First-principles data

The band of the Si-O stretch of OH bonded to Si (mixed with the motion of the slab's own bonds; the higher in wavenumber of 2 such; 2 modes per cell) at the reacting site after the step O-H* + HfCl4 → O-HfCl3* + HCl on α-cristobalite SiO2(101) slab bearing 4.9 single silanols (≡Si-OH) per square nanometer of surface (slab model with a cell area of 1.6 nm²) was studied in rev-vdW-DF2 (remark: such values missed their lab check in r2SCAN+rVV10; the product may have lower forms), where its intensity-weighted band centre (harmonic) equals 957 cm^-1.